r2SCAN+U+rVV10 predicts that LuCuO3 (Pnma) has a volume of 10.7 A^3/atom.
r2SCAN predicts that HfZrO4 (P-1) has a volume of 11.6 A^3/atom.
r2SCAN gives monoclinic Pd5B (C2/m) a volume of 13.9 A^3/atom.
HSE06+D3 predicts that Sr2In2SeS4 (P-3m1) has a volume of 26.6 A^3/atom.